At the DFT (r2SCAN) level, monoclinic NiN4H6O4 in C2/m, no. 12 (at a pressure of 4 GPa) shows an onset of strong absorption (10 per μm) of 2.646 eV, a reflectance at 589 nm of 15.50 %, a refractive index at 589 nm of 2.291, an extinction coefficient at 589 nm of 0.118, a refractive index at 193 nm of 0.789 and an extinction coefficient at 193 nm of 1.236. At the hybrid DFT (HSE06) level, cinnabar cadmium telluride (sheared by +2.4% between the [11-20] and [0001] axes) (remark: doubtful) shows an onset of strong absorption (10 per μm) of 2.724 eV, a reflectance at 589 nm of 32.80 %, a refractive index at 589 nm of 3.658, an extinction coefficient at 589 nm of 0.273, a refractive index at 193 nm of 1.399 and an extinction coefficient at 193 nm of 2.392. Measurements on unstrained CdTe (F-43m) find a refractive index of 2.8 (at 1060 nm, 298 K). At the r2SCAN+rVV10 level, Fr3KBrCl3 in Amm2 shows an onset of strong absorption (10 per μm) of 5.683 eV, a reflectance at 589 nm of 6.285 %, a refractive index at 589 nm of 1.669, an extinction coefficient at 589 nm of 0.000, a refractive index at 193 nm of 2.018 and an extinction coefficient at 193 nm of 0.310. At the hybrid DFT (HSE06) level, cubic double perovskite strontium aluminum tantalate (-1% uniaxial deformation along [110]) shows an onset of strong absorption (10 per μm) of 5.511 eV, a reflectance at 589 nm of 11.62 %, a refractive index at 589 nm of 2.035, an extinction coefficient at 589 nm of 0.000, a refractive index at 193 nm of 2.433 and an extinction coefficient at 193 nm of 1.631. According to GW (G₀W₀@HSE06), BaGe2O3 in C2/c (at 2 GPa) has an onset of strong absorption (10 per μm) of 3.553 eV, a reflectance at 589 nm of 13.45 %, a refractive index at 589 nm of 2.158, an extinction coefficient at 589 nm of 0.000, a refractive index at 193 nm of 1.896 and an extinction coefficient at 193 nm of 0.869. According to DFT-PBEsol, monoclinic ZnPbMg2Te4 in Pm, no. 6 (+1% uniaxial deformation along [100]) has an onset of strong absorption (10 per μm) of 1.877 eV, a reflectance at 589 nm of 37.88 %, a refractive index at 589 nm of 4.007, an extinction coefficient at 589 nm of 0.855, a refractive index at 193 nm of 1.151 and an extinction coefficient at 193 nm of 2.162. At the DFT (LDA) level, chalcopyrite AGSe shows an onset of strong absorption (10 per μm) of 1.725 eV, a reflectance at 589 nm of 36.22 %, a refractive index at 589 nm of 3.610, an extinction coefficient at 589 nm of 1.177, a refractive index at 193 nm of 1.838 and an extinction coefficient at 193 nm of 2.166. In the lab, it shows a refractive index of 2.6 (chalcopyrite, mid-infrared). According to DFT (LDA), Ca3N2 in P63/mmc has an onset of strong absorption (10 per μm) of 2.200 eV, a reflectance at 589 nm of 24.88 %, a refractive index at 589 nm of 2.922, an extinction coefficient at 589 nm of 0.420, a refractive index at 193 nm of 2.127 and an extinction coefficient at 193 nm of 1.172. According to GW (G₀W₀@HSE06), tetragonal LiAgBa2Te2F2 in P-4m2, no. 115 (sheared by +2.25% between the [001] and [100] axes) has an onset of strong absorption (10 per μm) of 4.150 eV, a reflectance at 589 nm of 15.31 %, a refractive index at 589 nm of 2.286, an extinction coefficient at 589 nm of 0.000, a refractive index at 193 nm of 2.046 and an extinction coefficient at 193 nm of 2.151. According to MGGAC, orthorhombic CsPbBr3 in Pnma (-1.6% uniaxial strain along [010]) has an onset of strong absorption (10 per μm) of 4.575 eV, a reflectance at 589 nm of 10.64 %, a refractive index at 589 nm of 1.968, an extinction coefficient at 589 nm of 0.000, a refractive index at 193 nm of 1.856 and an extinction coefficient at 193 nm of 1.325. At the DFT (r2SCAN) level, trigonal SnAl2MgO6 in P-3m1, no. 164 shows an onset of strong absorption (10 per μm) of 5.399 eV, a reflectance at 589 nm of 8.562 %, a refractive index at 589 nm of 1.826, an extinction coefficient at 589 nm of 0.038, a refractive index at 193 nm of 1.955 and an extinction coefficient at 193 nm of 0.249. According to DFT (r2SCAN), cubic silicon nitride (ε_biax = +1.5% in the (111) plane) has an onset of strong absorption (10 per μm) of 6.286 eV, a reflectance at 589 nm of 14.71 %, a refractive index at 589 nm of 2.244, an extinction coefficient at 589 nm of 0.000, a refractive index at 193 nm of 2.843 and an extinction coefficient at 193 nm of 0.191. In experiments on unstrained Si3N4 (phase not stated), the refractive index is 2 (at 500 nm).